Relaxed structures from a DFT study of Ga on Si's site next to P on C's site in SiC (P63mc)

They can include metastable forms and reference structures, such as a clean host or a free molecule. Learned potentials proposed many of the starting structures, and made any amorphous part.

A periodic cell (C79GaPSi79), relaxed in HSE06:
160
Lattice="-6.1455 10.6444 0 7.6819 -2.6611 -10.0561 -12.2911 -5.3222 0" pbc="T T T"
Si -0.001 0.007 -10.054
Si -10.752 2.661 -10.055
Si 1.535 2.662 -10.055
Si -0.016 -5.329 -10.039
Si 1.531 -2.647 -10.032
Si 4.615 -2.648 -10.034
Si -4.614 2.654 -10.018
Si -1.532 2.658 -10.016
Si -3.073 5.314 -10.043
Si 0.016 5.316 -10.035
C -6.15 -5.33 -8.183
C -3.072 -5.332 -8.184
C -7.693 -2.659 -8.184
C -4.609 -2.659 -8.172
C -1.528 -2.656 -8.185
C 1.536 -2.654 -8.157
C 4.608 -2.658 -8.16
C -9.22 -0.001 -8.169
C -6.157 0.004 -8.186
C -3.065 0.01 -8.188
C 0.001 0.003 -8.167
C 3.068 0.002 -8.173
C -10.757 2.661 -8.17
C -7.686 2.656 -8.174
C 1.536 2.661 -8.167
C -6.149 5.32 -8.163
C -3.073 5.334 -8.157
C 0.005 5.322 -8.157
C -4.625 2.651 -8.14
C -1.521 2.656 -8.137
Si -6.169 -3.56 -7.58
Si -3.052 -3.561 -7.581
Si -4.609 -0.857 -7.587
Si -4.612 -6.209 -7.543
Si 0.001 -3.549 -7.54
Si -7.685 -0.888 -7.548
Si -1.537 -0.884 -7.549
Si 1.534 -0.883 -7.535
Si 4.6 -0.888 -7.543
Si -9.222 1.774 -7.54
Si -6.156 1.771 -7.533
Si -3.072 1.778 -7.536
Si 0.005 1.772 -7.526
Si 3.068 1.774 -7.543
Si -7.68 4.427 -7.546
Si -4.61 4.433 -7.534
Si -1.536 4.437 -7.533
Si 1.538 4.433 -7.534
Si -3.074 7.099 -7.531
Si 0 7.098 -7.535
C -7.699 -6.217 -5.666
C -6.177 -3.565 -5.699
C -3.044 -3.565 -5.7
C -9.224 -3.549 -5.651
C -7.686 -0.888 -5.653
C -1.538 -0.886 -5.654
C -4.61 -0.848 -5.708
C -10.757 4.438 -5.652
C -7.672 4.426 -5.668
C -10.755 -0.888 -5.645
C 1.531 -0.887 -5.647
C -12.293 1.776 -5.647
C -9.221 1.774 -5.649
C -6.152 1.77 -5.646
C -3.071 1.777 -5.645
C 0.001 1.772 -5.639
C -4.608 4.433 -5.646
C -1.536 4.439 -5.645
C -6.145 7.095 -5.65
C -3.077 7.093 -5.646
Si -4.61 -2.657 -5.305
Si -6.164 -5.34 -5.032
Si -7.692 -2.66 -5.034
Si -1.53 -2.659 -5.035
Si -12.291 0.004 -5.026
Si -9.222 0.003 -5.026
Si -6.154 0.002 -5.034
Si -3.066 0.007 -5.036
Si 0 0 -5.024
Si 3.068 -0.002 -5.027
Si -10.756 2.665 -5.024
Si -7.682 2.66 -5.029
Si -4.612 2.658 -5.027
Si -1.534 2.667 -5.027
Si 1.533 2.661 -5.024
Si -9.203 5.305 -5.033
Si -6.144 5.318 -5.028
Si -3.074 5.32 -5.025
Si -4.608 7.982 -5.028
Si -1.543 7.979 -5.028
P -4.607 -2.645 -3.174
C -12.418 5.234 -3.186
C -9.098 5.243 -3.187
C -9.243 -5.324 -3.142
C -10.776 -2.662 -3.141
C -7.737 -2.665 -3.142
C -12.289 0.004 -3.142
C -9.224 0.002 -3.14
C -6.171 0.039 -3.142
C -0.004 0 -3.139
C -3.043 0.052 -3.142
C -13.847 2.625 -3.145
C -7.669 2.649 -3.147
C -10.754 2.665 -3.14
C -4.609 2.656 -3.141
C -1.531 2.682 -3.143
C -6.123 5.321 -3.142
C -3.073 5.31 -3.141
C -7.629 7.981 -3.142
C -4.594 7.978 -3.145
Si -7.701 -4.456 -2.511
Si -10.763 -4.437 -2.514
Si -12.295 -1.762 -2.514
Si -9.258 -1.775 -2.513
Si -13.835 0.871 -2.516
Si -10.758 0.895 -2.516
Si -7.694 0.911 -2.514
Si -4.61 0.891 -2.503
Si -1.516 0.925 -2.513
Si -15.36 3.543 -2.518
Si -12.326 3.519 -2.525
Si -9.186 3.533 -2.525
Si -6.142 3.548 -2.515
Si -3.076 3.546 -2.514
Si -7.665 6.191 -2.511
Si -4.599 6.205 -2.515
Si -6.107 8.868 -2.511
Si -6.34 -1.664 -2.435
Si -2.875 -1.657 -2.435
Ga -10.758 5.932 -2.41
C -10.755 -4.437 -0.625
C -12.293 -1.772 -0.624
C -9.225 -1.774 -0.623
C -6.17 -1.759 -0.581
C -13.83 0.883 -0.624
C -10.755 0.89 -0.625
C -7.681 0.893 -0.622
C -4.609 0.884 -0.613
C -1.533 0.891 -0.623
C -15.365 3.547 -0.628
C -12.296 3.547 -0.626
C -6.145 3.549 -0.623
C -3.075 3.546 -0.624
C -9.211 3.553 -0.627
C -13.826 6.208 -0.615
C -7.683 6.21 -0.614
C -4.611 6.21 -0.625
C -9.192 8.885 -0.581
C -6.138 8.87 -0.619
C -10.756 6.189 -0.463
Si -10.76 -2.666 -0.007
Si -12.292 0.003 -0.007
Si -9.218 0.005 -0.009
Si -16.896 2.66 0.001
Si -13.832 2.662 -0.011
Si -10.751 2.67 -0.017
Si -4.612 2.664 0
Si -1.537 2.662 -0.006
Si -15.364 5.319 -0.002
Si -3.078 5.322 -0.009

A periodic cell (C79GaPSi79), relaxed in DD-r2SCAN (15.1% exact exchange):
160
Lattice="-6.1389 10.6328 0 7.6736 -2.6582 -10.0475 -12.2777 -5.3164 0" pbc="T T T"
Si -0.015 -5.323 -10.03
Si 1.53 -2.644 -10.024
Si 4.61 -2.645 -10.025
Si -9.203 -0.001 -10.047
Si -0.001 0.007 -10.046
Si -10.74 2.659 -10.046
Si -4.608 2.652 -10.01
Si -1.531 2.655 -10.009
Si 1.534 2.659 -10.046
Si -3.069 5.307 -10.034
Si 0.017 5.31 -10.026
C -6.143 -5.324 -8.176
C -3.069 -5.326 -8.177
C -7.683 -2.656 -8.177
C -4.604 -2.657 -8.167
C -1.526 -2.654 -8.178
C 1.535 -2.652 -8.15
C 4.604 -2.655 -8.154
C -9.209 -0.001 -8.162
C -6.149 0.004 -8.179
C -3.061 0.01 -8.181
C 0.002 0.002 -8.161
C 3.066 0.002 -8.166
C -10.744 2.658 -8.163
C -7.677 2.653 -8.167
C 1.535 2.658 -8.16
C -6.142 5.315 -8.157
C 0.006 5.316 -8.15
C -4.619 2.649 -8.134
C -1.519 2.653 -8.131
C -3.069 5.327 -8.15
Si -6.161 -3.556 -7.573
Si -3.048 -3.557 -7.574
Si -4.604 -0.857 -7.58
Si -4.606 -6.202 -7.536
Si 0.001 -3.545 -7.533
Si -7.676 -0.887 -7.541
Si -1.535 -0.883 -7.542
Si 1.533 -0.882 -7.528
Si 4.596 -0.887 -7.536
Si -9.211 1.772 -7.534
Si -6.148 1.769 -7.527
Si -3.068 1.776 -7.529
Si 0.005 1.77 -7.52
Si 3.065 1.772 -7.536
Si -7.672 4.422 -7.539
Si -4.605 4.428 -7.528
Si -1.534 4.432 -7.526
Si 1.537 4.428 -7.528
Si -3.07 7.091 -7.524
Si 0.001 7.09 -7.528
C -7.689 -6.21 -5.66
C -6.17 -3.561 -5.693
C -3.041 -3.561 -5.695
C -4.604 -0.848 -5.702
C -7.663 4.421 -5.663
C -9.213 -3.545 -5.646
C -10.743 -0.887 -5.64
C -7.677 -0.887 -5.648
C -1.535 -0.885 -5.649
C 1.53 -0.886 -5.642
C -12.279 1.774 -5.642
C -9.21 1.772 -5.645
C -6.144 1.768 -5.641
C -3.067 1.775 -5.641
C 0.002 1.77 -5.635
C -10.745 4.433 -5.647
C -4.603 4.428 -5.641
C -1.534 4.434 -5.64
C -6.137 7.087 -5.645
C -3.073 7.086 -5.641
Si -4.604 -2.654 -5.297
Si -6.157 -5.335 -5.027
Si -7.683 -2.657 -5.03
Si -1.527 -2.656 -5.03
Si -12.277 0.003 -5.021
Si -9.211 0.003 -5.022
Si -6.147 0.003 -5.03
Si -3.062 0.007 -5.031
Si 0.001 0 -5.019
Si 3.065 -0.002 -5.022
Si -10.744 2.662 -5.02
Si -7.673 2.657 -5.024
Si -4.606 2.656 -5.023
Si -1.532 2.664 -5.023
Si 1.532 2.658 -5.02
Si -9.193 5.3 -5.027
Si -6.137 5.312 -5.023
Si -3.07 5.314 -5.02
Si -4.602 7.974 -5.023
Si -1.541 7.97 -5.023
P -4.601 -2.643 -3.17
C -12.401 5.229 -3.182
C -9.089 5.238 -3.183
C -9.231 -5.319 -3.14
C -10.763 -2.659 -3.139
C -7.727 -2.662 -3.139
C -12.276 0.004 -3.139
C -9.213 0.002 -3.137
C -6.164 0.039 -3.139
C -0.003 0.001 -3.136
C -3.039 0.052 -3.139
C -13.831 2.623 -3.143
C -7.661 2.646 -3.144
C -10.742 2.662 -3.138
C -4.603 2.653 -3.139
C -1.529 2.679 -3.14
C -6.116 5.315 -3.14
C -3.069 5.305 -3.139
C -7.621 7.973 -3.139
C -4.588 7.969 -3.142
Si -7.691 -4.451 -2.509
Si -10.75 -4.432 -2.512
Si -12.281 -1.76 -2.512
Si -9.247 -1.773 -2.511
Si -13.819 0.871 -2.513
Si -10.746 0.894 -2.514
Si -7.685 0.91 -2.512
Si -4.604 0.891 -2.5
Si -1.514 0.924 -2.511
Si -15.343 3.539 -2.516
Si -12.312 3.517 -2.523
Si -9.176 3.53 -2.522
Si -6.134 3.544 -2.513
Si -3.072 3.542 -2.512
Si -7.657 6.184 -2.509
Si -4.594 6.198 -2.513
Si -6.1 8.858 -2.509
Si -6.331 -1.663 -2.433
Si -2.873 -1.656 -2.433
Ga -10.746 5.931 -2.41
C -10.743 -4.432 -0.624
C -12.279 -1.77 -0.623
C -9.214 -1.772 -0.622
C -6.163 -1.757 -0.581
C -13.815 0.883 -0.624
C -10.743 0.889 -0.625
C -7.672 0.893 -0.622
C -4.603 0.883 -0.613
C -1.53 0.89 -0.622
C -15.348 3.544 -0.627
C -12.282 3.543 -0.626
C -9.201 3.549 -0.626
C -6.138 3.545 -0.622
C -3.071 3.542 -0.624
C -13.811 6.201 -0.615
C -7.674 6.203 -0.614
C -4.605 6.203 -0.624
C -9.182 8.876 -0.581
C -6.131 8.861 -0.618
C -10.743 6.182 -0.466
Si -10.747 -2.663 -0.007
Si -12.278 0.003 -0.008
Si -9.207 0.005 -0.009
Si -13.816 2.659 -0.011
Si -10.739 2.667 -0.016
Si -4.606 2.661 0.001
Si -1.535 2.659 -0.005
Si -15.347 5.313 -0.002
Si -3.074 5.317 -0.009

A periodic cell (C79GaPSi79), relaxed in r2SCAN:
160
Lattice="-6.1557 10.662 0 7.6947 -2.6655 -10.0772 -12.3115 -5.331 0" pbc="T T T"
Si -0.015 -5.338 -10.06
Si 1.534 -2.651 -10.054
Si 4.623 -2.652 -10.055
Si -9.229 -0.001 -10.076
Si -0.001 0.007 -10.075
Si -10.77 2.666 -10.075
Si 1.538 2.666 -10.076
Si -3.078 5.322 -10.063
Si 0.017 5.324 -10.056
Si -4.621 2.659 -10.04
Si -1.535 2.662 -10.038
C -6.159 -5.338 -8.2
C -3.077 -5.341 -8.201
C -7.704 -2.663 -8.201
C -4.616 -2.664 -8.191
C -1.53 -2.661 -8.202
C 1.539 -2.659 -8.174
C 4.617 -2.663 -8.178
C -9.234 -0.001 -8.187
C -6.166 0.004 -8.203
C -3.07 0.01 -8.205
C 0.002 0.003 -8.185
C 3.074 0.002 -8.19
C -10.774 2.666 -8.187
C -7.698 2.661 -8.191
C -4.632 2.656 -8.158
C -1.523 2.66 -8.156
C 1.539 2.665 -8.184
C -6.158 5.329 -8.181
C -3.078 5.342 -8.174
C 0.006 5.33 -8.174
Si -4.619 -6.219 -7.558
Si -6.178 -3.565 -7.595
Si -3.057 -3.566 -7.596
Si 0.001 -3.555 -7.555
Si -7.697 -0.889 -7.563
Si -4.617 -0.86 -7.602
Si -1.539 -0.885 -7.565
Si 1.537 -0.884 -7.551
Si 4.608 -0.889 -7.558
Si -9.236 1.777 -7.556
Si -3.077 1.781 -7.551
Si 3.074 1.777 -7.558
Si -7.693 4.434 -7.561
Si 0.001 7.11 -7.551
Si -6.165 1.774 -7.549
Si 0.005 1.775 -7.542
Si -4.617 4.44 -7.55
Si -1.538 4.444 -7.548
Si 1.541 4.44 -7.55
Si -3.079 7.11 -7.547
C -7.711 -6.227 -5.677
C -9.239 -3.555 -5.663
C -6.186 -3.57 -5.71
C -3.049 -3.57 -5.712
C -10.773 -0.889 -5.657
C -7.698 -0.889 -5.665
C -4.617 -0.85 -5.719
C -1.539 -0.887 -5.666
C 1.534 -0.888 -5.659
C -12.313 1.779 -5.659
C -9.236 1.777 -5.661
C -6.161 1.773 -5.658
C -3.076 1.78 -5.657
C 0.002 1.775 -5.652
C -10.774 4.445 -5.664
C -7.685 4.433 -5.679
C -4.615 4.44 -5.658
C -1.538 4.446 -5.657
C -6.154 7.107 -5.662
C -3.081 7.105 -5.658
Si -4.617 -2.662 -5.31
Si -6.174 -5.349 -5.042
Si -7.704 -2.664 -5.045
Si -1.531 -2.663 -5.045
Si -12.311 0.003 -5.036
Si -9.236 0.003 -5.036
Si -6.164 0.003 -5.045
Si -3.07 0.007 -5.046
Si 0.001 0 -5.034
Si 3.074 -0.002 -5.037
Si -10.773 2.669 -5.034
Si -7.694 2.664 -5.039
Si -4.619 2.663 -5.037
Si -1.536 2.671 -5.037
Si 1.536 2.665 -5.034
Si -9.218 5.314 -5.042
Si -6.154 5.327 -5.038
Si -3.079 5.329 -5.035
Si -4.615 7.996 -5.038
Si -1.545 7.992 -5.038
P -4.614 -2.651 -3.178
C -13.869 2.631 -3.152
C -7.682 2.653 -3.153
C -12.435 5.244 -3.191
C -9.114 5.253 -3.193
C -4.601 7.991 -3.152
C -9.257 -5.333 -3.149
C -10.793 -2.666 -3.148
C -7.749 -2.669 -3.149
C -12.309 0.004 -3.149
C -9.239 0.002 -3.147
C -6.181 0.039 -3.149
C -0.002 0.001 -3.146
C -3.048 0.052 -3.149
C -10.772 2.669 -3.147
C -4.616 2.661 -3.148
C -1.533 2.686 -3.15
C -6.133 5.329 -3.149
C -3.078 5.32 -3.148
C -7.642 7.995 -3.149
Si -7.712 -4.464 -2.516
Si -10.779 -4.445 -2.519
Si -12.315 -1.765 -2.519
Si -9.272 -1.778 -2.518
Si -13.857 0.874 -2.521
Si -10.775 0.896 -2.521
Si -7.706 0.913 -2.519
Si -4.617 0.893 -2.508
Si -1.518 0.926 -2.518
Si -15.386 3.549 -2.523
Si -12.345 3.527 -2.53
Si -9.202 3.54 -2.53
Si -6.151 3.553 -2.52
Si -3.08 3.552 -2.519
Si -7.678 6.201 -2.516
Si -4.607 6.215 -2.521
Si -6.117 8.882 -2.516
Si -6.347 -1.668 -2.44
Si -2.882 -1.661 -2.44
Ga -10.775 5.948 -2.417
C -10.773 -4.445 -0.626
C -12.312 -1.775 -0.625
C -9.24 -1.776 -0.624
C -6.18 -1.762 -0.582
C -13.853 0.885 -0.626
C -10.772 0.892 -0.627
C -7.693 0.895 -0.624
C -4.616 0.886 -0.615
C -1.534 0.893 -0.624
C -15.39 3.553 -0.63
C -12.316 3.553 -0.628
C -9.226 3.559 -0.628
C -6.155 3.555 -0.624
C -3.079 3.552 -0.626
C -13.849 6.218 -0.617
C -7.696 6.22 -0.616
C -4.618 6.22 -0.626
C -9.207 8.9 -0.583
C -6.148 8.885 -0.62
C -10.773 6.199 -0.468
Si -10.777 -2.67 -0.006
Si -12.311 0.003 -0.008
Si -9.233 0.005 -0.008
Si -13.854 2.667 -0.011
Si -10.768 2.675 -0.016
Si -4.619 2.668 0.001
Si -1.539 2.667 -0.005
Si -15.389 5.328 -0.002
Si -3.083 5.332 -0.008
